Simulation summary

* Ni₈Sn intermetallic (space group I4/mmm): r2SCAN V/N 11.5 Å³/atom
* Sr2CuAtO6 (space group C2/m): r2SCAN dNN(Cu–O) 2.01 angstrom, dNN(At–O) 2.09 angstrom, dNN(Sr–O) 2.55 angstrom
* Cu₆Zn₈Ga intermetallic (space group R3̄): r2SCAN CIE L* 86, a* (CIELAB colour) -3, CIELAB b* (+ yellow, − blue) 11, chroma in the CIE L*a*b* colour space 12
* Y₃Pd₂Sn₃ intermetallic (space group P6̄2m): r2SCAN average Bader charge of Y 1.66 e, average Bader charge of Pd -1.41 e, average Bader charge of Sn -0.72 e
* ZrTc₂ intermetallic (space group P6₃/mmc): r2SCAN C11 273 GPa, C12 223 GPa, C13 189 GPa, C33 303 GPa, C44 35.0 GPa
* Mn₅C₂ (manganese carbide) (space group C2/c): r2SCAN dNN(Mn–C) 2.04 angstrom
* BaCu2GaSn (space group P4/nmm): r2SCAN mean Bader atomic volume of barium 25.7 Å³, mean Bader atomic volume of copper 18.5 Å³, mean Bader atomic volume of gallium 20.9 Å³, mean Bader atomic volume of tin 26.3 Å³
* RhZn₅ intermetallic (space group Cmmm): r2SCAN position of the reflectivity dip 450 nm, dip reflectivity R_dip 50 %
* FeRh2Cu2 (space group R-3m): r2SCAN bulk resistivity times mean free path along the axis where the product is largest 11.9 ×10⁻¹⁶ Ω m², transport spin polarization Pt 42 %
* Na₃I₂Br (space group I4/mmm): r²SCAN shifted to the HSE06 gap + spin-orbit coupling optical absorption edge at 1 μm⁻¹ (direct transitions only) 4.58 eV, computed offset of the absorption onset above the band gap 0.08 eV, optical absorption edge at 10 μm⁻¹ (direct transitions only) 5.82 eV, direct-transition absorption coefficient α(589 nm) 0.00 per μm, ideal solar cell efficiency for a 0.5 μm thick absorber with direct absorption only 0.0 %
* La2NS (space group R-3m): r2SCAN number of electrons in occupied 3p states per S atom 4.5, occupied S 3p band center relative to the Fermi level -4.21 eV
* Ba₃SiI₂ (space group Fddd): r²SCAN + spin-orbit coupling spin-splitting energy ΔE (VB) 0.00 meV, linear-in-k valence-band spin-splitting parameter 0.00 eV Å, spin-orbit-induced spin splitting in the conduction band 0.00 meV, conduction band spin splitting parameter αc 0.00 eV Å
* Hf₆MnGe₂ (hafnium manganese germanide) (space group P6̄2m): r2SCAN mean Mn spin magnetic moment including the spin polarization it induces 2.57 μ_B
* CmNi₂Pt₃ (space group P6/mmm): r2SCAN V/N 16.4 Å³/atom
* Au8In2Al3 (space group Cmmm): r2SCAN bare Drude plasma energy 6.39 eV, smallest principal Drude plasma energy ħω_p 6.04 eV, −ε1/ε2 at 633 nm 1.4, solar absorptance at zero transmittance 18 %, fraction of daylight transmitted by a 10-nm-thick film 22 %, width of the energy range where the principal components of Re ε differ in sign 0.00 eV
* CsCu₄Se₃ (cesium copper selenide) (space group P4/mmm): r2SCAN bare Drude plasma energy 2.11 eV, smallest principal Drude plasma energy ħω_p 0.88 eV, ħω of the lowest plasmon 0.99 eV, width of the transparency window above the plasmon 0.40 eV, solar absorptance at zero transmittance 75 %, fraction of daylight transmitted by a 10-nm-thick film 72 %